First-principles data

According to DLPNO-CCSD(T)/CBS//B3LYP-D4 plus ωB97M-V/SMD solvation, the aqueous cleavage of the Ge-Si bond of GeH3-SiH3 (a cluster model of SiGe) by OH⁻ (3 further explicit waters, etchant at 1 mol/L, direct path with no adduct) (remark: this method missed its lab check; the change with temperature is unreliable; ωB97M-V's barriers for Ge and SiGe are far above those from measured etch rates) has a log10 of the Eyring rate per bond in s⁻¹ (80 °C, 1 mol/L of etchant) of -6.6. According to r2SCAN+rVV10, the removal of one surface atom as Ni(g) on NiAl (110) surface, bare before adsorption, with 17.3 × 10¹⁴ Br atoms/cm² adsorbed (0.92 nm² supercell) (remark: not checked against measurements; a rebuilt layer, which a real surface needn't reach; an upper bound) has a removal energy (at the easiest site found, with any ligands taken from the surface) of 4.10 eV. According to binary-encounter-Bethe (BEB) theory on Hartree-Fock orbitals with an ωB97M-V threshold, gaseous Si(OH)2(OEt) (name: ethoxodihydroxosilicon) (remark: not checked against measurements) has a total electron-impact ionization cross section at 50 eV of 11.4 Å², a total electron-impact ionization cross section at 70 eV of 12.5 Å², a total electron-impact ionization cross section at 100 eV of 12.6 Å², a total electron-impact ionization cross section at 200 eV of 10.5 Å², a total electron-impact ionization cross section at 500 eV of 6.35 Å² and a total electron-impact ionization cross section at 1000 eV of 3.90 Å². At the scalar-relativistic PBE0 level, the isolated neutral Ni–Sb diatomic system (lowest potential curve found, separated-atom asymptote set to zero) (remark: not checked against measurements) shows an interaction energy (0.7 Å apart) of 659.1 eV, an interaction energy (0.8 Å apart) of 403.4 eV, an interaction energy (0.9 Å apart) of 253.7 eV, an interaction energy (1 Å apart) of 158.7 eV, an interaction energy (1.1 Å apart) of 98.27 eV and an interaction energy (1.2 Å apart) of 61.22 eV. At the B2GP-PLYP-D3(BJ)//ωB97X-D3(BJ) level, fragmentation of a free CdS molecule into atomic cadmium and the S⁻ anion upon electron capture (remark: not checked against measurements) shows a thermochemical threshold energy at 0 K of -1.01 eV. According to r2SCAN+rVV10, tetragonal (P42/nmc) ZrO2 with Al on 6.25% of the cation sites and F on 3.12% of the anion sites (stress-free, one quasi-random Zr30Al2O62F2 cell) has an effective coordination number of F of 1.8 and a mean bond length of F of 2.060 Å. At the ωB97M-V//ωB97X-D3(BJ) level, gas-phase ligand exchange between Ti(CH3)Cl3 and Si2H6 to form TiH(CH3)Cl2 and SiH3SiH2Cl (remark: not checked against measurements) shows an activation enthalpy at 298 K (from separated reactants, singlet path) of 115.1 kJ/mol. At the r2SCAN+rVV10 level, the reaction AlMe3 → AlMe2* + Me* (dissociative adsorption) on bare Ru(0001) (1.01 nm² cell) (remark: not checked against measurements) shows an adsorption energy before reaction (negative if bound) of -2.29 eV and a reaction energy (from the separated reactants to the product) of -2.61 eV.